Simulation summary

Q: What does GGA-PBEsol give for Co2ZrSi2 [I4/mmm] (-1.5% biaxial strain in the (100) plane)?
A: The volume per atom is 12.9 Å³ per atom.

Task: estimate the GGA-PBEsol result for Sr2SnO4 [P42/ncm] (+3.6% biaxial strain in the (001) plane).
Answer: volume per atom 15.5 Å³ per atom

Q: What does r²SCAN give for Pd<sub>3</sub>ScIn<sub>2</sub> [P4/mmm]?
A: The density of states within about 0.2 eV of the Fermi energy is 0.414 states/eV per atom, the arithmetic mean of the Voigt and Reuss shear moduli is 41.53 GPa, the polycrystalline Young's modulus (Hill) is 112.4 GPa, the elastic stiffness constant C<sub>11</sub> is 160.2 GPa, the elastic stiffness constant C<sub>12</sub> is 115.1 GPa and the elastic stiffness constant C<sub>13</sub> is 108.6 GPa.

Task: estimate the r²SCAN result for AlIrO<sub>4</sub> [Pmmm] (Pmmm-type order, 50% pairs of dissimilar atoms).
Answer: magnetic moment per atom 0.01 μB/atom